First-principles data

O3SiZn (R3c, No. 161) by rigid-ion Morse (force field) (remark: without LO-TO splitting) -> top optical phonon 936 cm⁻¹
B2NP (Pmc21) by PET-OMat-S (machine-learned potential) (remark: without LO-TO splitting) -> top optical phonon 922 cm⁻¹